formula; space group; method; cell volume per atom [A^3/atom]
Pu2NaRb3Se6; C2/m; r2SCAN+rVV10; 30.9
Y2B4C; Immm; r2SCAN meta-GGA; 11.7